DFT results

compound & system & method & mean partial charge from Bader analysis on the fluorine attached to it before momentum transfer [e] \\
\hline
initially adsorbate-free Al(110) slab with F added at an areal density of 8.9 nm⁻² & recoil ejection of AlF from the surface, kick along the outward normal to the group AlF as a whole, which has 4 Al-F and 1 Al-Al bonds to the surface and whose Al lies 1.43 Å below the highest atom, 0.90 nm² cell at 0 K & DFT (r2SCAN) & -0.90 \\